DFT results

FeAlRh2O6 (space group P-6m2) was studied in r²SCAN+U, where its gain of a spin spiral over the lowest collinear order equals 19.6 meV per magnetic atom, its twist of the spin spiral equals 754 ° per nm, its period of the spin spiral equals 5 Å and its angle from collinear of the spiral's nearest spins that turn equals 60 °.
MnCoGe (space group P63mc) was studied in r2SCAN, where its gain of a spin spiral over the lowest collinear order equals 0.0 meV per magnetic atom, its twist of the spin spiral equals 0 ° per nm and its angle from collinear of the spiral's nearest spins that turn equals 0.00 °.
Mn2W2O9 (space group C2/c) was studied in r2SCAN, where its gain of a spin spiral over the lowest collinear order equals 0.0 meV per magnetic atom, its twist of the spin spiral equals 0 ° per nm and its angle from collinear of the spiral's nearest spins that turn equals 0.00 °.
MnFeAl2 (space group Pmmm) was studied in r2SCAN, where its gain of a spin spiral over the lowest collinear order equals 0.0 meV per magnetic atom, its twist of the spin spiral equals 0 ° per nm, its angle from collinear of the spiral's nearest spins that turn equals 0.00 ° and its share of a twist's cost that competing couplings take away equals 55 %.
Sr2IrO5 (space group Pna21) was studied in r2SCAN, where its gain of a spin spiral over the lowest collinear order equals 1.6 meV per magnetic atom, its twist of the spin spiral equals 229 ° per nm, its period of the spin spiral equals 16 Å and its angle from collinear of the spiral's nearest spins that turn equals 62 °.
Within r²SCAN+U, Cu2MnFeO4 (space group P-1) is found to have a gain of a spin spiral over the lowest collinear order of 0.0 meV per magnetic atom, a twist of the spin spiral of 0 ° per nm, an angle from collinear of the spiral's nearest spins that turn of 0.00 ° and a share of a twist's cost that competing couplings take away of 50 %.
Fe6WO12 (space group R-3) was studied in r2SCAN, where its gain of a spin spiral over the lowest collinear order equals 0.0 meV per magnetic atom, its twist of the spin spiral equals 0 ° per nm and its angle from collinear of the spiral's nearest spins that turn equals 0.00 °.
Cr2WO6 (space group Pbcn) was studied in r²SCAN+U, where its gain of a spin spiral over the lowest collinear order equals 0.0 meV per magnetic atom, its twist of the spin spiral equals 0 ° per nm, its angle from collinear of the spiral's nearest spins that turn equals 0.00 ° and its share of a twist's cost that competing couplings take away equals 0.00 %.